With HSE, we obtain for the Sc$_{Ga}$-As$_{N}$ complex in wurtzite GaN (charge +2, spin 1, about Cs symmetry, nucleus: Ga with 4 N at 1.92 to 1.97 Å, 5.01 Å from the atom with the most spin, mean of 2 alike) a quadrupole coupling eQVzz/h of ⁶⁹Ga of 12.5 MHz, a field-gradient asymmetry η of 0.68, a net spin on the atom (in its Voronoi cell) of 0.005 electrons, a net s spin on the atom (in its PAW sphere) of -0.001 electrons, a net p spin on the atom (in its PAW sphere) of 0.005 electrons and a net d spin on the atom (in its PAW sphere) of 0.004 electrons.